Te1 Zn1 in F-43m, migration of the Ti interstitial, zinc-blende, q = +2, unpaired electrons: 2 by DFT (r2SCAN) => migration barrier (in all three dimensions) 1.28 eV
ordered Cu2Cd0.5Zn0.5SnS4 in P-42m, H in an interstitial position, under the most favorable growth conditions for the defect by r²SCAN with HSE06 band edges (remark: further charges may be stable) => formation energy with Fermi level in mid gap 1.41 eV
H6 Li2 Pt1 in Fm-3m, vacant H site, chemical potentials set by the host's decomposition products by r²SCAN with HSE06 band edges => formation energy with Fermi level in mid gap 0.49 eV
argutite (GeO2), Sb substitutional on Ge neighboring a vacant Ge site by hybrid DFT (HSE06) (remark: v_Ge(-4) may not be converged; v_Ge can rearrange into a lower defect) => binding energy (positive if they attract) (Sb_Ge(+1) + v_Ge(-4) → Sb_Ge–v_Ge(-3)) 1.85 eV
MgZnS2 in Pmc21, Zn on S's site, site 2a at 0 0.17 0.39 by DD-RSH-CAM (remark: further charges may be stable) => transition level above valence band (+2/+1) 2.83 eV, transition level below conduction band (+2/+1) 1.97 eV, transition level above valence band (+1/0) 3.31 eV, transition level below conduction band (+1/0) 1.49 eV, transition level above valence band (0/-1) 4.07 eV, transition level below conduction band (0/-1) 0.73 eV
Cu1 Ho1 Pb1 in P6_3mc, (10-12) slab, Pb termination above Ho2Cu by DFT (r2SCAN) => work function 4.0 eV
C4H16I4N2O2Pb in P2_1/c, (001) slab, I (out of HI) termination above H, H (out of HI) and H, from the bulk band edges by r²SCAN+rVV10 => electron affinity 3.5 eV
trirutile FeTa2O6, (100) slab, 2 O termination above O, from the bulk band edges by r²SCAN+U => electron affinity 4.6 eV